beta-Ga2O3 [C2/m], Ca on Ga's site next to Fe on Ga's site, charge -1, spin 5/2, on the Ga site with 6 O at a mean 2.00 Å and the Ga site with 6 O at a mean 2.00 Å, about C1 symmetry, nucleus: O with 2 Ga at 1.83 to 1.85 Å and 1 Fe at 1.99 Å, 1.99 Å from the atom with the most spin
functional: HSE06
isotropic ¹⁷O HFCC: -15.6 MHz
¹⁷O anisotropic HFCC A_aniso (A∥ = A_iso + 2A_aniso): -1.92 MHz
¹⁷O NQCC: 6.07 MHz
asymmetry parameter η: 0.15
∫(ρ↑ − ρ↓) dV over the atom's Voronoi cell: 0.095 electrons
s-projected spin magnetization within the atom's PAW sphere: 0.009 electrons

m-HfO2, S–Cu complex (S_O–Cu_i), charge 0, spin 1/2, on the O site with 3 Hf at a mean 2.08 Å, about C1 symmetry, nucleus: O with 4 Hf at 2.14 to 2.28 Å, 3.01 Å from the atom with the most spin
functional: HSE06
remark: this charge is never the stable one
isotropic ¹⁷O HFCC: -14.6 MHz
¹⁷O anisotropic HFCC A_aniso (A∥ = A_iso + 2A_aniso): -7.24 MHz
¹⁷O NQCC: -0.44 MHz
asymmetry parameter η: 0.18
∫(ρ↑ − ρ↓) dV over the atom's Voronoi cell: 0.067 electrons
s-projected spin magnetization within the atom's PAW sphere: 0.002 electrons

alpha-Al2O3 [R-3c, rhombohedral], C–Si complex (C_O–Si_Al), charge +1, spin 1, about C1 symmetry, nucleus: O with 4 Al at 1.86 to 1.99 Å, 2.68 Å from the atom with the most spin
functional: DD-PBE0 on HSE06 geometries
isotropic ¹⁷O HFCC: -12.5 MHz
¹⁷O anisotropic HFCC A_aniso (A∥ = A_iso + 2A_aniso): -3.41 MHz
¹⁷O NQCC: 2.19 MHz
∫(ρ↑ − ρ↓) dV over the atom's Voronoi cell: 0.041 electrons

baddeleyite (ZrO2), N–Y complex (N_O–Y_Zr), charge +1, spin 1/2, on the O site with 3 Zr at a mean 2.09 Å, about C1 symmetry, nucleus: O with 3 Zr at 2.07 to 2.12 Å, 2.71 Å from the atom with the most spin
functional: r2SCAN on HSE06 geometries
remark: in a test radical the isotropic part was over 25% off the all-electron value
isotropic ¹⁷O HFCC: -10.8 MHz
¹⁷O anisotropic HFCC A_aniso (A∥ = A_iso + 2A_aniso): -5.21 MHz